Calculated properties

formula, space group, theory, calculated smallest direct gap [eV]
GaIn3Ca2Te8, "Pm, monoclinic", HSEsol, 1.723